weberite-type Ca2Sb2O7, V_O, 8h site at (0, 0.09, 0.27) | DFT-HSE06 (remark: further charges may be stable) | (0/2+) CTL above the VBM: 2.42 eV | (0/2+) CTL below the CBM: 1.36 eV
Cu4Zr7S16 (R3m), N_S, 3a (0, 0, 0.43) | r2SCAN with HSE06 band edges | (-/0) CTL above the VBM: 0.02 eV | (-/0) CTL below the CBM: 1.07 eV